First-principles data

Formula	Case	Functional	Remark	Barrier height ΔE‡ [eV]	Backward activation energy from the adsorbed product complex [eV]
amorphous SiO2 with 4.1 OH per nm²	reaction O-H* + O-B(NMe2)2* → (O)2B(NMe2)* + HNMe2 (later ligand exchange; following O-H* + B(NMe2)3 → O-B(NMe2)2* + HNMe2; the grafted B is bonded to one O of the surface), 1.45 nm² cell	HSE06-D3(BJ)//r2SCAN+rVV10 with a CCSD(T) cluster correction	r2SCAN+rVV10 missed its lab check on barriers; one patch of a glass that a learned potential made	0.64	0.99